Computed values

| crystal | symmetry | system | theory | remark | lowest stable defect charge state [e] |
|---|---|---|---|---|---|
| YAG (Y3Al5O12) | Ia-3d | Au on Y's site | DD-RSH-CAM | - | -2 |
| Zn2SnO4 | P4122 | interstitial Cu | DD-RSH-CAM | a lower state may be missing; this method missed its lab check | 0.00 |
| YAl₃N₄ | No. 8 | gold-for-aluminum substitution (Au_Al), ordered alloy, Wyckoff position 2a, coordinated by 4 N at an average distance of 1.96 Å | DD-RSH-CAM | a charge may not be stable; a further charge may be stable | -4 |
| alpha-Bi₂Te₃ | - | ruthenium interstitial defect (Ruᵢ) | hybrid DFT (HSE06) | a lower state may be missing; a charge may not be stable; this method missed its lab check | -2 |
| orthorhombic perovskite PbZrO₃ | No. 55 | sulfur-for-oxygen substitution (S_O), site 4f (2 Zr neighbours, ⟨d⟩ = 2.05 Å) | hybrid DFT (HSE06) | a charge may not be stable; a lower state may be missing; a further charge may be stable | -2 |
| rutile MgF2 | P42/mnm | interstitial W | hybrid DFT (HSE06) | a lower state may be missing; a charge may not be stable; a further charge may be stable; this method missed its lab check | -2 |
| HfZrO₄ | No. 2 | tungsten-for-hafnium substitution (W_Hf), ordered phase of the alloy | hybrid DFT (HSE06) | a charge may not be stable; the carriers may be the host's own | -4 |
| cubic La₂O₃ | - | palladium interstitial defect (Pdᵢ) | hybrid DFT (HSE06) | a further charge may be stable; a lower state may be missing; a charge may not be stable; this method missed its lab check | -3 |
| ZrSiO₄ | No. 141 | tantalum-for-silicon substitution (Ta_Si) | hybrid DFT (HSE06) | the carriers may be the host's own; a charge may not be stable; a further charge may be stable; this method missed its lab check | -3 |
| cristobalite-like GeSe₂ | No. 122 | tantalum interstitial defect (Taᵢ) | DD-RSH-CAM | a lower state may be missing; a charge may not be stable; a further charge may be stable; this method missed its lab check | -5 |
| α-MoO₃ | - | gold-for-molybdenum substitution (Au_Mo) | hybrid DFT (HSE06) | a charge may not be stable; the carriers may be the host's own; a further charge may be stable | -5 |
| Al₇BN₈ | No. 8 | yttrium-for-aluminum substitution (Y_Al), chemically ordered alloy, 4b site, 4 N neighbors, mean bond length 1.90 Å | r2SCAN with HSE06 band edges | the carriers may be the host's own; a further charge may be stable | 0.00 |